First-principles data

With HSE, we obtain for a (110)-oriented surface of Zr4CN3 [P4/mmm, no. 123] (9.2 Å thick) (remark: doubtful: it includes the strain energy of another functional's geometry) a specific surface energy of 1.55 J/m2. With r2SCAN+rVV10, we obtain for a (110)-oriented surface of Fr2NaFeCl6 [Fm-3m, no. 225] (11.0 Å thick) (remark: doubtful: it includes the strain energy of another functional's geometry) a specific surface energy of 0.32 J/m2. Calculations on a (110)-oriented surface of Mg3HfPd4 [P4/mmm, no. 123] (11.5 Å thick) with GGA-PBEsol yield a specific surface energy of 1.34 J/m2. With GGA-PBEsol, we obtain for a (100)-oriented surface of orthorhombic perovskite CdSnO3 (8.4 Å thick) a specific surface energy of 1.22 J/m2. Calculations on a (110)-oriented surface of Hf4TiN5 [I4/m, no. 87] (5.0 Å thick) with SevenNet-l3i5 (machine-learned potential) yield a specific surface energy of 2.15 J/m2. Calculations on the (110) surface of Zr8N3O2 [C2/m] (5.5 Å film) with r2SCAN+D3(BJ)-ATM yield a specific surface energy of 2.08 J/m2. Calculations on a (100)-oriented surface of Sr2Ca2SbBiO [I4mm, no. 107] (4.8 Å thick) with HSE (remark: doubtful: it includes the strain energy of another functional's geometry) yield a specific surface energy of 0.74 J/m2. With r²SCAN, we obtain for a (001)-oriented surface of HfGa2-type TiAl2 (18.1 Å thick) a specific surface energy of 1.72 J/m2. With PET-OMAD-S (machine-learned potential), we obtain for a (11-20)-oriented surface of RbNbCl6 [R-3m, no. 166] (4.8 Å thick) a specific surface energy of 0.03 J/m2. With r2SCAN+SOC, we obtain for a (100)-oriented surface of Y2Sc2Ge2N [I4/mmm, no. 139] (10.6 Å thick) (remark: doubtful: it includes the strain energy of another functional's geometry) a specific surface energy of 1.48 J/m2. With GGA-PBEsol, we obtain for a (010)-oriented surface of Hg2Zn3Se4Te [Imm2, no. 44] (4.2 Å thick) a specific surface energy of 0.24 J/m2. Calculations on a (100)-oriented surface of MnAuZn2 [I-4m2, no. 119] (4.0 Å thick) with HSE (remark: doubtful: it includes the strain energy of another functional's geometry) yield a specific surface energy of 1.04 J/m2. Calculations on a (010)-oriented surface of Ti2W2C3 [C2/m, no. 12] (7.6 Å thick) with HSE (remark: doubtful: it includes the strain energy of another functional's geometry) yield a specific surface energy of 3.60 J/m2. Calculations on the (110) surface of RhCu4Al5 [P4/m] (13.9 Å film) with HSE (remark: doubtful: it includes the strain energy of another functional's geometry) yield a specific surface energy of 1.55 J/m2. Calculations on a (311)-oriented surface of K2Pt [Fm-3m, no. 225] (11.3 Å thick) with r²SCAN yield a specific surface energy of 0.44 J/m2. Calculations on the (100) surface of TaAu5 [C2/m] (17.9 Å film) with GGA-PBEsol yield a specific surface energy of 1.14 J/m2.